| Formula | Symmetry | System | Theory | Calculated band gap [eV] | experiment |
|---|---|---|---|---|---|
| PbSiO3 | Pm-3m | - | MS2 | 1.73 | - |
| cubic KLaNbO6Ru | F-43m, no. 216 | -1.5% [111] uniaxial strain | DFT-PBEsol | 0.00 | - |
| cubic HfO4Si | F-43m, no. 216 | - | GW (G₀W₀@PBE) | 7.05 | HfO4Si (amorphous): band gap = 6.0 eV |
| rhombohedral I3Sb | - | 2 GPa | HSE06@PBE | 2.43 | I3Sb (R-3) at ambient pressure: band gap = 2.3 eV |
| orthorhombic Si2TaTi | Pmc2_1, no. 26 | - | DFT (r2SCAN) | 0.00 | - |
| trigonal GaN6Sc2Y3 | P3m1, no. 156 | - | DFT-PBE | 0.38 | - |
| orthorhombic ordered Sn0.25Ge0.5Si0.25O2 | Cmmm, no. 65 | - | DFT-PBEsol | 1.78 | - |
| Pt3SSe4Te | - | sheet | GFN1-xTB (tight binding) | 0.85 | - |